Calculated properties

aluminum nitride, hafnium–titanium complex (Hf_Al–Ti_Al), charge -1, spin 3/2, about C1 symmetry, nucleus: Al with 4 N at 1.82 to 1.91 Å, 3.18 Å from the atom with the most spin
functional: PBEsol on HSE06 geometries
remark: the ground state is unsure; the isotropic part lacks core polarization
a_iso(²⁷Al): 13.4 MHz
²⁷Al anisotropic hyperfine constant b (A∥ = a + 2b): 0.66 MHz

alpha-Al2O3 [R-3c], Os on Al's site, charge +1, spin 1, about C1 symmetry, nucleus: Al with 6 O at 1.85 to 1.97 Å, 3.3 Å from the atom with the most spin
functional: DD-PBE0 on HSE06 geometries
remark: not fully relaxed; the isotropic part lacks core polarization
a_iso(²⁷Al): 7.48 MHz
²⁷Al anisotropic hyperfine constant b (A∥ = a + 2b): 1.08 MHz

ordered Hf0.5Zr0.5O2 [Pc], aluminum–fluorine complex (Al_Zr–F_O), polar orthorhombic phase, Hf and Zr in alternate (001) planes, charge +1, spin 1/2, on the O site with 2 Hf and 1 Zr at a mean 2.11 Å, about C1 symmetry, nucleus: Al with 5 O at 1.87 to 1.97 Å, part of the defect, 1.89 Å from the atom with the most spin
functional: PBEsol on HSE06 geometries
remark: a lower, rearranged state exists; the isotropic part lacks core polarization
a_iso(²⁷Al): -27.6 MHz
²⁷Al anisotropic hyperfine constant b (A∥ = a + 2b): 0.76 MHz

cubic diamond (carbon), aluminum–aluminum complex (Al_C–Al_C), charge +1, spin 1/2, about Cs symmetry, nucleus: Al with 6 C at 1.86 to 2.30 Å and 1 Al at 2.19 Å, part of the defect, 1.94 Å from the atom with the most spin
functional: HSE06
remark: the isotropic part lacks core polarization
a_iso(²⁷Al): -72.9 MHz
²⁷Al anisotropic hyperfine constant b (A∥ = a + 2b): 15.2 MHz